Simulation summary

crystal & method & thermal desorption temperature [K] \\
\hline
Pt/Rh(111) under +2% strain at 100 °C & RPBE adsorption energies and vibrations in a desorption rate by detailed balance & 284 \\